Calculated properties

gaseous CF3CH2OCF2CHF2, name: 1,1,2,2-tetrafluoroethyl 2,2,2-trifluoroethyl ether by ωB97X-D3(BJ) -> max. C-O bond distance 1.423 Å